Calculated properties

rev-vdW-DF2 predicts that Ru(Me-amd)(CO)2 adsorbed on Ru(10-15) precovered with 17.7 Si per nm² (1.69 nm² cell, Me-amd: N,N'-dimethylacetamidinate) (remark: the surface itself rearranges; the layer rearranges into a lower form than its reference; the layer is metastable) has a shortest bond from adsorbate Ru to surface Si of 2.37 Å, a shortest bond from adsorbate Ru to surface Ru of 3.03 Å, a shortest bond from adsorbate N to surface Si of 1.81 Å, a Ru-N bond length within the adsorbate of 2.18 Å, a longest C-N bond length within the adsorbate of 1.47 Å and a C-C bond length within the adsorbate of 1.51 Å.